Calculated properties

Ge substituted for Al at the (211) twin boundary of θ-phase CuAl2 (Al substitutional site, 1.5 Å off the boundary plane, 1 solute/0.74 nm²) was studied in r²SCAN (remark: not checked against measurements), where its segregation energy from substitutional solution in the CuAl2 bulk (negative when the solute is bound) equals 0.01 eV.
Within rev-vdW-DF2, a 3-atom Sb cluster on the β-Si3N4(10-10) surface with NH2 and NH groups at 4.5 and 4.5 per nm², respectively (lowest total energy among the structures sampled, no cluster-surface reaction) (remark: the same calculation in r2SCAN+rVV10 missed its lab check; may include a change of the surface itself) is found to have a dissociation energy for loss of one atom as an isolated adatom of 2.23 eV.
A Zn atom (bonded to 4 O; 3.50 Å from the defect) at interstitial H (charge +1; as a hydroxyl; nearest metals Ga at 2.3 Å, Ga at 2.4 Å, Ga at 2.7 Å, Ga at 3.0 Å and Ga at 3.0 Å) in amorphous phase of In-Ga-Zn-O with 1:4:1 cation stoichiometry was studied in HSE06 on r²SCAN geometries (remark: such values missed their lab check; a learned potential made the glass), where its C_Q (e²qQ/h) of ⁶⁷Zn equals -21.8 MHz.
the aqueous conversion of [TiF2(OH)(H2O)3] (octahedral, doublet) to [TiF2(OH)(H2O)2] (trigonal bipyramidal, doublet) (H₂O(l) used to balance the equation) was studied in LC-ωPBE-D3(BJ)/SMD//B3LYP-D4 with no outer waters (remark: not checked against measurements), where its standard Gibbs energy change at 25 °C equals 5.2 kJ mol⁻¹.
a Si dangling bond (backed by three N) with added S near the interface of SiO2 on Si3N4 (6.8 Å into the amorphous Si3N4 from interface 1) was studied in HISS (remark: one site in one model; a metastable level in HSE06; a lower structure may be missing; the passivant also bonds to other atoms; the same calculation in HSE06 missed its lab check), where its -1/-2 CTL referenced to the VBM of amorphous Si3N4 equals 4.15 eV and its -2/-3 CTL referenced to the VBM of amorphous Si3N4 equals 3.14 eV.
Within RPBE//r²SCAN+rVV10, the etch step (*Si)2(*SiF)SiF + F(g) → (*Si)2SiF2 + *SiF• (F• breaking the Si-Si dimer bond; biaxially strained by +2%) on Si(100)-(2×1) surface with every surface dimer terminated by one F per atom (in-plane supercell area: 1.23 nm2) (remark: not checked against measurements) is found to have a reaction energy relative to the separated reactants of -3.65 eV.
An O atom (bonded to 4 In; 3.91 Å from the defect) at an O vacancy holding one H (charge +1; as H on metal; the missing O was bonded to 3 In and 1 Ga; nearest metals In at 2.1 Å, Ga at 2.2 Å, In at 2.2 Å, In at 2.5 Å and In at 3.4 Å) in amorphous In-Ga-O with In:Ga = 3:1 was studied in r²SCAN (remark: such values missed their lab check; a learned potential made the glass), where its C_Q(¹⁷O) equals -1.35 MHz and its asymmetry parameter of the nuclear quadrupole interaction equals 0.39.
Within r²SCAN, a hydroxyl's H at interstitial H (charge +1) in amorphous phase of In-Ga-Zn-O with 1:3:2 cation stoichiometry (remark: such values missed their lab check, which had only other elements; a learned potential made the glass; some sites include a lasting rearrangement of the glass) is found to have an absolute ²H quadrupole coupling constant C_Q, averaged over 35 sites of 0.242 MHz, a ²H C_Q magnitude (min. of 35 sites) of 0.163 MHz, a maximum magnitude of the ²H quadrupolar coupling constant C_Q over 35 sites of 0.297 MHz, a 1σ dispersion in the magnitude of C_Q (e²qQ/h) for ²H over 35 sites of 0.040 MHz, an average of abs(C_Q) for hydrogen-2 over the 3 sites where the O it is bound to is bonded to 2 Ga of 0.226 MHz and a mean magnitude of the ²H quadrupolar coupling constant C_Q over the 5 sites whose O is bonded to 1 Ga and 1 Zn of 0.257 MHz.
Within PBEsol on r²SCAN+rVV10 geometries, a free-standing (110)-cut membrane of rutile-structured TiO2 (P42/mnm) comprising 6 cationic layers (dopants in the second cation layer: 2 Sm for Ti and 1 O vacancy in a bare 2×1 cell of 38 Å²) (remark: not checked against measurements) is found to have a solution energy (taking up bixbyite Sm2O3 and giving off rutile TiO2) of 0.324 eV per Sm and a change in the vacuum level difference across the slab relative to the undoped slab (surface closer to the dopants minus surface farther away) of 0.31 eV.
Within PBEsol ΔSCF on r²SCAN+rVV10 geometries, a surface Ru atom (bonded to 6 Al and 4 Ru, and to 2 C of the adsorbate; 0.2 Å above the adsorbate-free surface's top heavy atom) beside intact adsorbed CoCp2 on bare (110) face of RuAl (at a coverage of 1.00/nm²) (remark: its lab check passed, but had no case like this; partly dissociated, with a bond stretched by over 18%; may be in another magnetic state; at best metastable, as a reacted form is lower) is found to have a binding energy offset of the ruthenium 3d5/2 photoemission peak from the substrate's own peak of 0.32 eV.
Within ωB97X-D3(BJ), the product complex of the gas-phase protolysis Cu(P(CH3)3)(acac) + HI → Cu(P(CH3)3)I + Hacac (singlet; Hacac: acetylacetone (enol), acac: acetylacetonate) is found to have a hydrogen–oxygen distance for the bond that the reaction forms of 1.01 Å and a Mayer bond order of the new H–O bond made by the reaction of 0.85.
Within r²SCAN with semicore states, an O atom (bonded to 2 In, 1 Ga and 1 Zn at 1.92 to 2.18 Å) in amorphous InGaZnO4 (cooled at 3 K/ps) (defect-free, quenched sample 6) (remark: such values missed their lab check; a learned potential made the glass) is found to have a C_Q(¹⁷O) of 1.78 MHz.
Within r²SCAN+rVV10//rev-vdW-DF2, MoO2Br2(ads) → MoO2Br(ads) + Br(ads) on Mo(321) at a Br precoverage of 6.3 nm⁻² (periodic surface cell of 1.11 square nanometres) (remark: the same calculation in rev-vdW-DF2 missed its lab check on clean surfaces' barriers; the saddle has no imaginary mode on a rigid slab; the layer rearranges into a higher form than its reference, and a lower one may exist; the clean surface's value is doubtful) is found to have a coverage-induced shift of the transition-state energy from its clean-surface value, both relative to the gas phase of 3.31 eV.
the reaction RuCp2* → Ru(cyclo[CCHCHCHCH])(Cp)* + H* on Ru(10-15) precovered with 8.9 O per nm² (periodic surface cell of 1.69 square nanometres) was studied in r²SCAN+rVV10//rev-vdW-DF2 (remark: the same calculation in rev-vdW-DF2 missed its lab check on clean surfaces' barriers; the layer has a lower arrangement that the search missed; the layer rearranges into a higher form than its reference, and a lower one may exist; the search may have missed a lower arrangement of the layer; it binds differently on the clean surface), where its coverage-induced shift of the transition-state energy from its clean-surface value, both relative to the gas phase equals 1.68 eV.
Within PBEsol ΔSCF on r²SCAN geometries, a F–As defect pair (F_C–As_Si) in 4H-SiC (4H polytype, charge +2, on the C site with 4 Si at 1.89 Å and the Si site with 4 C at 1.89 to 1.90 Å, atom: As with 3 C at 1.95 to 1.98 Å, part of the defect) (remark: such values missed their lab check) is found to have an As 3d core-level shift with respect to As_Si in the +1 charge state of -0.99 eV.
a lone zinc adatom on monolayer WS2 was studied in GGA-PBEsol (remark: the same calculation in r2SCAN+rVV10 missed its lab check on metal adatoms), where its adsorption energy referenced to the isolated gas-phase atom (negative if bound) equals -0.119 eV.